{"compound": "TaN (tantalum mononitride)", "space_group": "P-6m2", "system": "migration of the Mn interstitial", "method": "PBEsol on r2SCAN geometries", "remark": "not checked against measurements", "in-plane migration barrier, (001) plane [eV]": 3.70, "upper-bound activation energy for migration in three dimensions [eV]": 3.70, "dissolution energy of Mn at the rate-limiting saddle point (reference: bulk manganese) [eV]": 11.25}
{"compound": "Ni2Al3", "space_group": "P-3m1", "system": "Cu diffusion by exchange with a vacancy, on the Al sublattice, in a pair with one Al vacancy", "method": "PBEsol on r2SCAN geometries", "remark": "not checked against measurements; activation energies built on it missed their lab check", "in-plane migration barrier, (001) plane [eV]": 1.32, "upper-bound activation energy for migration in three dimensions [eV]": 1.42, "energy of the highest solute–vacancy exchange transition state above the lowest-energy solute–vacancy pair [eV]": 1.33}
{"compound": "ZrSiO4 (zirconium orthosilicate)", "space_group": "I4_1/amd", "system": "migration of the Hf interstitial, path: the lowest for long-range travel along one line, charge +4", "method": "PBEsol", "remark": "not checked against measurements", "migration barrier [eV]": 1.01, "migration volume (positive if pressure raises the barrier) [Å^3]": 2.5, "strain derivative of the migration barrier for biaxial strain in the (001) plane (tensile positive) [meV/%]": -300, "strain coefficient of the migration energy under uniaxial tension along [100] [meV/%]": -142}
{"compound": "Ti2N (dititanium nitride)", "space_group": "P4_2/mnm", "system": "migration of the Na interstitial", "method": "PBEsol on r2SCAN geometries", "remark": "not checked against measurements", "migration energy along [001] [eV]": 0.08, "3D migration barrier [eV]": 2.53, "dissolution energy of Na at the rate-limiting saddle point (reference: bulk sodium) [eV]": 6.15}
{"compound": "ZrSi2 (zirconium disilicide)", "space_group": "Cmcm", "system": "In diffusion by exchange with a vacancy, replacing Si, paired with a vacancy on the Si sublattice, axis lengths c < a < b", "method": "optB86b-vdW on r2SCAN geometries", "remark": "not checked against measurements; activation energies built on it missed their lab check", "in-plane migration barrier, (010) plane [eV]": 0.95, "upper-bound activation energy for migration in three dimensions [eV]": 2.29, "energy of the highest solute–vacancy exchange transition state above the lowest-energy solute–vacancy pair [eV]": 0.46}
{"compound": "MoN (molybdenum mononitride)", "space_group": "Pnma", "system": "Os diffusion by exchange with a vacancy, on the Mo site, paired with a V_Mo, axes b < c < a", "method": "r2SCAN", "remark": "not checked against measurements; the perfect host can distort, which makes this less sure; activation energies built on it missed their lab check", "migration energy along [100] [eV]": 2.85, "upper-bound activation energy for migration in three dimensions [eV]": 2.86, "energy of the highest solute–vacancy exchange transition state above the lowest-energy solute–vacancy pair [eV]": 1.72}
{"compound": "Hf (hafnium metal)", "space_group": "P6_3/mmc", "system": "Na diffusion by exchange with a vacancy, on the Hf sublattice, in a pair with one Hf vacancy", "method": "PBEsol on r2SCAN geometries", "remark": "not checked against measurements", "3D migration barrier [eV]": 1.02, "energy of the highest solute–vacancy exchange transition state above the lowest-energy solute–vacancy pair [eV]": 0.39, "binding energy of the solute–vacancy pair (positive values mean binding) [eV]": 0.18}
{"compound": "HfB2 (hafnium diboride)", "space_group": "P6/mmm", "system": "migration of the Cr interstitial", "method": "RPBE on r2SCAN geometries", "remark": "not checked against measurements", "in-plane migration barrier, (001) plane [eV]": 1.79, "3D migration barrier [eV]": 1.90, "energy of the true interstitial relative to the lowest-energy configuration, in which it occupies a host site [eV]": 0.91, "E_m for the direct interstitial mechanism, solute never residing on a host site [eV]": 0.89}
{"compound": "wurtzite beryllia", "space_group": "P6_3mc", "system": "migration of the Cr interstitial, path: the lowest for long-range travel within one plane, charge +3", "method": "PBEsol", "remark": "not checked against measurements", "migration barrier [eV]": 1.86}
{"compound": "zinc-blende ZnS", "space_group": "F-43m", "system": "migration of the Cu_Zn–V_Zn pair, path: the lowest for long-range travel, charge -3", "method": "PBEsol", "remark": "the pair may not be bound; not checked against measurements", "migration barrier [eV]": 1.15, "migration volume (positive if pressure raises the barrier) [Å^3]": -0.9, "strain derivative of the migration barrier for biaxial strain in the (001) plane (tensile positive), minimum over orientations [meV/%]": -32, "dE_m/dε for in-plane biaxial strain, (001) plane (ε > 0 in tension, max. over orientations) [meV/%]": 75, "minimum strain derivative of the migration barrier over orientations, uniaxial stress along [110] (tensile strain positive) [meV/%]": -16, "largest (most positive) strain coefficient of the migration energy among orientations, under uniaxial tension along [110] [meV/%]": 53}
{"compound": "Al (aluminium)", "space_group": "Fm-3m", "system": "Cu diffusion by exchange with a vacancy, on the Al sublattice, in a pair with one Al vacancy", "method": "PBEsol on r2SCAN geometries", "remark": "not checked against measurements", "3D migration barrier [eV]": 0.59, "energy of the highest solute–vacancy exchange transition state above the lowest-energy solute–vacancy pair [eV]": 0.59, "binding energy of the solute–vacancy pair (positive values mean binding) [eV]": -0.03}
{"compound": "IrAl", "space_group": "Pm-3m", "system": "Rh diffusion by exchange with a vacancy, on the Ir sublattice, in a pair with one Ir vacancy", "method": "PBEsol on r2SCAN geometries", "remark": "not checked against measurements; an upper bound; activation energies built on it missed their lab check", "3D migration barrier [eV]": 4.83, "energy of the highest solute–vacancy exchange transition state above the lowest-energy solute–vacancy pair [eV]": 4.51}
{"compound": "RhAl (rhodium aluminide)", "space_group": "Pm-3m", "system": "Ti diffusion by exchange with a vacancy, on the Al sublattice, in a pair with one Al vacancy", "method": "PBEsol on r2SCAN geometries", "remark": "not checked against measurements; activation energies built on it missed their lab check", "3D migration barrier [eV]": 2.78, "energy of the highest solute–vacancy exchange transition state above the lowest-energy solute–vacancy pair [eV]": 2.78}
{"compound": "diffusion of the O self-interstitial along the (01-12) twin boundary in corundum Al2O3", "system": "defect charge 0", "method": "HSE06", "remark": "the same calculation in r2SCAN missed its lab check", "migration energy along [2-1-10] [eV]": 2.00, "migration energy along [01-1-1] [eV]": 0.92, "lowest-direction migration energy relative to bulk [eV]": -0.57, "migration barrier in the easiest direction minus the bulk's, plus the segregation energy [eV]": -1.38}
{"compound": "NbAl3", "space_group": "I4/mmm", "system": "Na migration by the vacancy mechanism, on Al's site, paired with a vacancy of Al", "method": "optB86b-vdW on r2SCAN geometries", "remark": "not checked against measurements; an upper bound; activation energies built on it missed their lab check", "in-plane migration barrier, (001) plane [eV]": 1.17, "upper-bound activation energy for migration in three dimensions [eV]": 1.63, "energy of the highest solute–vacancy exchange transition state above the lowest-energy solute–vacancy pair [eV]": 0.61}
{"compound": "diffusion of the interstitial B in bulk fluorite CoSi2", "method": "r2SCAN", "remark": "not checked against measurements; the defect's lowest form includes an antisite, and might come apart; a path might leave an antisite behind; some host atoms leave their sites in the lowest form", "migration energy [eV]": 2.42}